Computed values

When a Zn atom (bonded to 4 O at 1.87 to 2.07 Å) in amorphous InGaZnO₄ with a low mass density of 4.75 g cm⁻³ (defect-free, quenched sample 6) is calculated with r²SCAN (remark: such values missed their lab check; a learned potential made the glass; the sign means little, as η is near 1), the quadrupole coupling C_Q of ⁶⁷Zn is 23.7 MHz and the field-gradient asymmetry η is 0.96.